Formula; System; Functional; Remark; Result
low-cristobalite SiO2(101) carrying 4.9 single silanol (≡Si–OH) sites per nm²; "etch step (*O)3TiF + HCl(g) → (*O)2TiClF···*OH (HCl adding across the Ti-O back bond; Ti in place of the reacting Si atom), 1.63 nm² cell"; HSE06-D3(BJ)//r2SCAN+rVV10; r2SCAN+rVV10 missed its lab check on barriers; "activation energy from the adsorbed state 0.64 eV; E(TS) − E(separated reactants) 0.15 eV; energy barrier for the reverse reaction 0.46 eV"
a-HfO2 with a surface OH coverage of 6.7 per nm²; "reaction O-H* + Ru(EtCp)2 → O-Ru(EtCp)* + EtCpH (Ru(EtCp)2 = bis(ethylcyclopentadienyl)ruthenium) at a full inhibitor layer of 3-hexyne (bound by hexyne + H* → C6H11*; 2.5 per nm²), less one molecule per cell,, 1.19 nm² cell"; optB88-vdW//r2SCAN+rVV10; "not checked against measurements; crowded by its periodic images; from a constrained structure, not a true saddle; one patch of a glass that a learned potential made"; activation barrier from the adsorbed state 2.23 eV
pristine Mo(110); "reaction MoCl5 → MoCl4* + Cl* at a full inhibitor layer of pinacolborane (bound by HBpin → BC6H12O2* + ½ H2; 2.6 per nm²), 1.54 nm² cell"; rev-vdW-DF2//r2SCAN+rVV10; "not checked against measurements; an unconfirmed saddle; the adsorbed precursor is ionized, so this holds only at about one per cell"; activation barrier from the adsorbed state 1.74 eV
β-Si3N4(0001) surface with 6.0 NH2 groups and 6.0 NH groups per nm²; "etch step (*N)2(*NH)ZrF + H2O(g) → (*N)2ZrF(OH)···*NH2 (H2O adding across the Zr-N back bond (to *NH); Zr in place of the reacting Si atom; the site also has a dative bond to *NH), 1.50 nm² cell"; HSE06-D3(BJ)//r2SCAN+rVV10; r2SCAN+rVV10 missed its lab check on barriers; "activation energy from the adsorbed state 0.46 eV; E(TS) − E(separated reactants) -0.21 eV; energy barrier for the reverse reaction 0.77 eV"
amorphous Si2N2O network; reaction Si-N + HBr → Si-Br + H-N of one molecule with one Si-N bond, at the bond with the lowest transition state found; r2SCAN+rVV10; "barely checked against measurements; a learned potential made the glass; probably about 0.2 eV too low, to judge by coupled cluster on molecules; the molecule may have easier ways to react; the attacked bond doesn't fully break"; E_a (from the molecule's lowest state next to the bond) 0.21 eV
H-terminated Si(111) (one H per surface Si atom); etch step (*Si)GeH2Cl + HCl(g) → *SiH + GeH2Cl2(g) (HCl breaking the last Ge-Si back bond), 1.15 nm² cell; r2SCAN+rVV10; this method missed its lab check on barriers; "activation energy from the adsorbed state 1.83 eV; E(TS) − E(separated reactants) 1.56 eV; backward barrier from the surface-bound products 1.95 eV"
a-Al2O3 with a surface OH coverage of 7.2 per nm²; "reaction O-H* + Mo(NtBu)2(NMe2)2 → O-Mo(NtBu)2(NMe2)* + HNMe2 (Mo(NtBu)2(NMe2)2 = bis(tert-butylimido)bis(dimethylamido)molybdenum) at a full inhibitor layer of butylphosphonic acid (bound by BuPO3H2 + OH* → PC4H10O3* + H2O; 5.4 per nm²), less one molecule per cell,, 1.11 nm² cell"; rev-vdW-DF2//r2SCAN+rVV10; "not checked against measurements; crowded by its periodic images; from a constrained structure, not a true saddle; one patch of a glass that a learned potential made; the reference layer relaxed to a lower form; the slab has a lower form"; activation barrier from the adsorbed state 9.03 eV
otherwise hydrogen-covered silicon (001)-(2×1) surface; "reaction SiCl4(g) → SiCl3* + Cl* (dissociative adsorption; SiCl3 goes to the Ge atom and Cl to the Si atom) at the two atoms of one dimer (bare Si and bare Ge), 2.36 nm² cell"; ωB97M-V//r2SCAN+rVV10; r2SCAN+rVV10 missed its lab check on barriers; "activation energy from the adsorbed state 0.41 eV; apparent activation energy (TS relative to the separated reactants) -0.12 eV; activation energy for the back reaction 2.44 eV; overall energy barrier (largest rise from any state to a later one) 0.41 eV"
stepped (000-1) surface of 4H-SiC (bilayer step height), all other surface sites capped by H; "reaction CH3* + H* → CH2* + H2(g) (elimination from an adsorbed fragment; the group's H leaves with the other site's H, and its C atom bonds to that site) at two neighbouring atoms of a step's edge (Si-CH3 and Si-H), 2.62 nm² cell"; ωB97M-V//r2SCAN+rVV10 with a CCSD(T) cluster correction; not checked against measurements; "forward activation energy 4.22 eV; backward barrier from the adsorbed products 1.47 eV"
bare Ru(0001); reaction Ru(tmm)(CO)3 → Ru(tmm)(CO)2* + CO* (Ru(tmm)(CO)3 = tricarbonyl(trimethylenemethane)ruthenium), 1.01 nm² cell; optB88-vdW//r2SCAN+rVV10; "r2SCAN+rVV10 missed its lab check on barriers; an unconfirmed saddle; the adsorbed molecule has a nearly broken bond"; activation barrier from the adsorbed state 0.05 eV
pristine Cu(111); "reaction C3H7Cl2Si* → C3H7* + Cl2Si* at a full inhibitor layer of trichloro(propyl)silane (bound by Si(nPr)Cl3 → SiC3H7Cl2* + Cl*; 2.0 per nm²), 1.48 nm² cell"; r2SCAN+rVV10; "this method missed its lab check on layers' densities and losses; an unconfirmed saddle"; barrier height 1.55 eV
fluorinated β-Ga2O3(010), θ(F) = 11.6 nm⁻²; ligand transfer F* + CCl4 → Cl* + CFCl3, which hands Cl to a top Ga atom (originally bonded to 3 F and 2 O), 1.37 nm² cell; RPBE//r2SCAN+rVV10; "r2SCAN+rVV10 missed its lab check on barriers; the saddle may be that of another motion; the surface is metastable, as it has a lower form"; "activation energy from the adsorbed state 0.30 eV; energy of the transition state relative to the isolated reactants 0.85 eV; backward barrier from the adsorbed product state 0.29 eV"
bare wurtzite ZnO(10-10); etch step CF4(g) → CF3 (on 1 O) + F (on 2 Zn) (CF4 breaking its C-F bond), 1.34 nm² cell; RPBE//r2SCAN+rVV10; not checked against measurements; "activation energy from the adsorbed state 2.31 eV; E(TS) − E(separated reactants) 2.48 eV; energy barrier for the reverse reaction 3.29 eV; overall energy barrier (largest rise from any state to a later one) 2.48 eV"
adsorbate-free anatase TiO2(101); etch step CF4(g) → CF3 (on 1 O) + F (on 1 Ti) (CF4 breaking its C-F bond), 1.16 nm² cell; RPBE//r2SCAN+rVV10; not checked against measurements; "activation energy from the adsorbed state 2.54 eV; energy of the transition state relative to the isolated reactants 2.71 eV; energy barrier for the back reaction 3.12 eV; overall barrier (largest rise from any state to a later one) 2.71 eV"
m-ZrO2(-111) hydroxylated with 4.5 bridging OH nm⁻²; "reaction Ru(tmm)(CO)3 → RuC7H6O3* (in which its C bonds to the surface's O; Ru(tmm)(CO)3 = tricarbonyl(trimethylenemethane)ruthenium), 1.33 nm² cell"; optB88-vdW//r2SCAN+rVV10; r2SCAN+rVV10 missed its lab check on barriers; "activation barrier from the adsorbed state 0.80 eV; apparent barrier (transition state vs. separated reactants) -0.01 eV"
bare (100) face of TiN; reaction CF3C2H4SH → C3H4F3S* + H* (by S-H scission, on the surface's metal atoms), 1.16 nm² cell; RPBE//r2SCAN+rVV10; "r2SCAN+rVV10 missed its lab check on barriers; a structure isn't fully relaxed"; "activation barrier from the adsorbed state 0.58 eV; apparent barrier (transition state vs. separated reactants) 0.84 eV"
amorphous MoO3 with 4.1 OH per nm² (a model of molybdenum's native oxide); reaction Hf(OtBu)4 → Hf(OtBu)3* + OtBu* (Hf(OtBu)4 = tetrakis(tert-butoxo)hafnium), 1.46 nm² cell; rev-vdW-DF2//r2SCAN+rVV10; "r2SCAN+rVV10 missed its lab check on barriers; from a constrained structure, not a true saddle; one patch of a glass that a learned potential made"; "activation barrier from the adsorbed state 0.12 eV; apparent barrier (transition state vs. separated reactants) -0.94 eV"
bare GaAs(001)-c(4×4)α; "reaction AsH3(g) → AsH2* + H* (dissociative adsorption; AsH2 goes to the Ga atom and H to the As atom) at the two atoms of one dimer (bare Ga and bare As), the dimer is the middle one of its block, 1.28 nm² cell"; r2SCAN+rVV10; this method missed its lab check on barriers; "activation energy from the adsorbed state 1.18 eV; apparent activation energy (TS relative to the separated reactants) 0.53 eV; activation energy for the back reaction 1.19 eV"
otherwise clean mixed-dimer GaP(001)-(2×4) surface; "reaction H2(g) + CH3* → H* + CH4(g) (exchange with a surface group; the molecule's H atom bonds to the surface group's C atom, and the rest of the molecule stays on the surface) at a surface Ga atom, a neighbouring P bears H, 2.36 nm² cell"; HSE06-D3(BJ)//r2SCAN+rVV10; not checked against measurements; "activation energy from the adsorbed state 1.77 eV; apparent activation energy (TS relative to the separated reactants) 1.69 eV; backward barrier from the adsorbed products 2.25 eV; overall activation energy, largest rise from any state to a later one, with desorption included 1.77 eV"
clean GaN(10-10); reaction Sc (adatom) + Ga (top layer) → Sc (top layer) + Ga (adatom) (an adatom's exchange into the top layer), 1.32 nm² cell; HSE06-D3(BJ)//r2SCAN+rVV10; not checked against measurements; "forward activation energy 0.38 eV; activation energy for the back reaction 2.09 eV"
AlN(10-10) with all outermost Al and N atoms singly capped by F and H respectively; etch step *AlF + *N + HF(g) + H2O(g) → *AlF-F + *N-H + H2O(g) (HF splitting its H-F bond over AlF and N, with H2O as the proton's relay), 0.93 nm² cell; HSE06-D3(BJ)//r2SCAN+rVV10; not checked against measurements; "activation energy from the adsorbed state 2.45 eV; E(TS) − E(separated reactants) 1.32 eV; backward barrier from the surface-bound products 0.32 eV"
W(110) surface covered by half a monolayer of oxygen on triply coordinated sites in a (2×1) pattern; reaction SiMe3(NMe2) → SiMe3* + NMe2* (SiMe3(NMe2) = (dimethylamino)trimethylsilane), 1.13 nm² cell; rev-vdW-DF2//r2SCAN+rVV10; r2SCAN+rVV10 missed its lab check on barriers; "activation barrier from the adsorbed state 0.69 eV; apparent barrier (transition state vs. separated reactants) -0.01 eV"